When cubic Ru2Mg2Cu3KO12 (space group Pn-3) is calculated with r2SCAN+U, the cell volume per atom is 10.3 Å^3/atom.

When trigonal TiGaSbO6 (space group P321) is calculated with r2SCAN+rVV10, the cell volume per atom is 10.3 Å^3/atom.